When AgS2Sc in P-421m is calculated with DD-r2SCANH with spin-orbit coupling, the DD-r2SCANH minimum direct gap minus fundamental gap is 0.00 eV. We ran DD-r2SCANH with spin-orbit coupling on Al3B3BeO12Zr in R32 and found that its DD-r2SCANH minimum direct gap minus fundamental gap is 0.08 eV. We ran DD-r2SCANH with spin-orbit coupling on BeIn2MgTe5 in P1 and found that its DD-r2SCANH minimum direct gap minus fundamental gap is 0.00 eV. We ran DD-r2SCANH with spin-orbit coupling on AgS2Y in I41md and found that its DD-r2SCANH minimum direct gap minus fundamental gap is 1.38 eV. When BaSrNH in R-3m is calculated with DD-r2SCANH with spin-orbit coupling, the DD-r2SCANH minimum direct gap minus fundamental gap is 0.03 eV. When α-AlLiO6Si2 is calculated with DD-r2SCANH, the DD-r2SCANH minimum direct gap minus fundamental gap is 0.10 eV. We ran DD-r2SCANH with spin-orbit coupling on B3BeLiO8Sr2 in P21/c and found that its DD-r2SCANH minimum direct gap minus fundamental gap is 0.06 eV. When NaN3 in R-3m is calculated with DD-r2SCANH, the DD-r2SCANH minimum direct gap minus fundamental gap is 0.53 eV. We ran DD-r2SCANH with spin-orbit coupling on LiSrN in Pnma and found that its DD-r2SCANH minimum direct gap minus fundamental gap is 0.03 eV. When 3R-AgO2Rh is calculated with DD-r2SCANH with spin-orbit coupling, the DD-r2SCANH minimum direct gap minus fundamental gap is 0.29 eV. We ran DD-r2SCANH on calcium cyanamide (CaCN2) in R-3m and found that its DD-r2SCANH minimum direct gap minus fundamental gap is 0.79 eV. When BaCd2P2 in P-3m1 is calculated with DD-r2SCANH with spin-orbit coupling, the DD-r2SCANH minimum direct gap minus fundamental gap is 0.06 eV.